| crystal | symmetry | system | method | a_iso(¹⁴N) [MHz] | ¹⁴N anisotropic hyperfine constant b (A∥ = a + 2b) [MHz] | e²Qq/h (¹⁴N) [MHz] | net spin within the atom's Voronoi cell [electrons] |
|---|---|---|---|---|---|---|---|
| β-trisilicon tetranitride | P63/m, hexagonal | Ti_i, charge +2, spin 1, about S6 symmetry, nucleus: N with 3 Si at 1.70 to 1.73 Å, 4.47 Å from the atom with the most spin, mean of 6 alike | DD-PBE0 on HSE06 geometries | 0.34 | 0.11 | -2.40 | 0.002 |